{"compound": "Li2TaAsO6", "space_group": "R3", "method": "TPSS", "remark": "doubtful: it includes the strain energy of another functional's geometry", "formation enthalpy [eV per atom]": -2.10}